Calculated properties

| Formula | Method | Remark | Result |
|---|---|---|---|
| P-3m1 Ta2C(0001) on Pnma Ru2Si(100) | r²SCAN+rVV10 | - | work of separation 5.94 J/m²; shortest distance across 2.50 Å; contact potential 0.567 eV |
| film of Cu2ZnSiTe4 (001) [I-42m] on KGa3 (112) [I-4m2] | r²SCAN+rVV10 with HSE06 band edges | - | valence offset (film less substrate) -0.463 eV; conduction offset (film less substrate) -0.104 eV |
| NbP (001) [I41md] on CaO2 (001) [I4/mmm] | r²SCAN+rVV10 | - | shortest distance across 1.97 Å; interface dipole -1.30 eV |
| 4H-SiC channel with an a-Al0.6Hf0.4O1.7 dielectric | dielectric-dependent PBE0 | a learned potential made the glass | calculated insulator gap 6.81 eV |
| Al (110) [Fm-3m] on ZnCN2 (110) [I-42d] | r²SCAN+rVV10 | - | shortest distance across 1.96 Å; interface dipole -0.761 eV |
| HfTe3 (001) [P21/m] on Zr5Al3C (10-10) [P63/mcm] | r²SCAN+rVV10 | - | work of separation 1.59 J/m²; shortest distance across 2.49 Å; contact potential 0.472 eV |
| TaB2 (10-11) [P6/mmm] on TaN (10-10) [P-62m], coincidence cell 4 | r²SCAN+rVV10 | - | work of separation 3.11 J/m²; shortest distance across 1.49 Å; contact potential -0.197 eV |
| NaNO3 (10-14) [R-3c] on SrO (100) [Fm-3m] | r²SCAN+rVV10 | - | work of separation 0.341 J/m²; shortest distance across 2.43 Å; interface dipole 0.0654 eV |